Calculated properties

Compound  Symmetry  System  Functional  Remark  Result
CaPtZnSi2  I-4m2  -  r²SCAN  -  field gradient Vzz (Si) 0.30 ×10²¹ V/m²; field gradient's asymmetry (Si) 0.48
amorphous Sc0.7Mg0.3O0.82N0.35 on monolayer WS2  -  -  r2SCAN with hybrid band edges  a learned potential made the glass; this method failed its lab check  hole barrier -0.34 eV
double perovskite Ba2YSbO6  Fm-3m  Y on Ba's site, in the growth that favours it most  r2SCAN with HSE06 band edges  further charges may be stable  formation energy with Fermi level at valence band top (charge +1) -1.00 eV; formation energy with Fermi level at valence band top (charge -1) 7.46 eV; formation energy with Fermi level at valence band top (charge -2) 12.60 eV; formation energy with Fermi level at valence band top (charge -3) 16.50 eV
SrRhAsO6  P312  -  r2SCAN shifted to the HSE06 gap  -  direct absorption at 589 nm 14 per μm
Pt2CoGa  P4/mmm  -  r2SCAN+SOC  -  orbital moments (spins along a, Co) 0.054 μB
LaTaN3  C2/m  -  r²SCAN  -  energy above hull 128 meV/atom; cohesive energy 6.55 eV/atom; states at Fermi level 0.22 per eV per atom; unenhanced Sommerfeld coefficient 2.60 mJ/(mol K²); density 7.47 g/cm³; formation energy with spin-orbit coupling -1.301 eV/atom
ScCr2HfS6  R3  -  r²SCAN  -  elastic constant (C44) 9.4 GPa; elastic constant (C14) 7.1 GPa
SrIr3Ge7  R-3c  193Ir Mössbauer spectrum  r²SCAN  -  quadrupole splitting (Ir) 1.15 mm/s; field gradient Vzz (Ir) 6.94 ×10²¹ V/m²; field gradient's asymmetry (Ir) 0.66